Simulation summary

AlCeSi2 (P-3m1)
functional: r²SCAN
number of electrons in occupied 3p states per Si atom: 2.9
EF-referenced center of mass of the occupied Si 3p partial DOS: -3.44 eV